Calculated properties

r2SCAN predicts that monoclinic ZnSnGe2O7 [No. 5] has a calculated VBM–CBM gap of 2.8 eV.
PBE predicts that tetragonal TaNbRu2 [No. 123] (+0.75% (001) biaxial strain) has a calculated VBM–CBM gap of 0.0 eV.
HSE03 predicts that orthorhombic In2Ga2PSb3 [No. 38] (remark: doubtful: the step to a band edge, which was taken from another method's bands, may not hold here) has a calculated VBM–CBM gap of 0.0 eV.
HSE06@PBE predicts that monoclinic ZnSnO2 [No. 6] has a calculated VBM–CBM gap of 0.9 eV.
HSE06@PBE gives hexagonal lithium antimonide (P = 3 GPa) a calculated VBM–CBM gap of 0.8 eV. In the lab, Li3Sb (hexagonal, P63/mmc) shows a band gap of 1.0 eV (n-type photocathode).
PBE predicts that Li2MoF6 [P42/mnm] (remark: doubtful: the gap is so narrow that the bands may be crossed or inverted) has a calculated VBM–CBM gap of 0.0 eV.
r2SCAN gives monoclinic CoPtGeSi [No. 4] a calculated VBM–CBM gap of 0.0 eV.
PBE predicts that cubic niobium (Nb) [No. 229] (P = 5 GPa) has a calculated VBM–CBM gap of 0.0 eV. When Nb (Im-3m) at ambient pressure is measured, the band gap is 0 eV (a metal, no gap).
rev-vdW-DF2 predicts that MoTa2VO8 [Cm] has a calculated VBM–CBM gap of 0.0 eV.
r2SCAN predicts that orthorhombic Ti2SiGe3 [No. 20] has a calculated VBM–CBM gap of 0.0 eV.
HSE06 predicts that tetragonal rutile vanadium dioxide has a calculated VBM–CBM gap of 0.0 eV. When VO2 (phase not stated) is measured, the band gap is 0.67 eV (semiconducting state, below transition).
HSE06@PBE gives trigonal GaAl2P3 [No. 156] (-1.5% (11-20) biaxial strain, out-of-plane dimension fixed) a calculated VBM–CBM gap of 2.1 eV.